formula, space group, functional, density [g/cm^3], E_hull (compound itself excluded from the hull) [meV per atom], cohesive energy per atom [eV atom⁻¹]
Mg3Ga2Te4O18, "R32, rhombohedral", r2SCAN, 5.58, 47, 4.32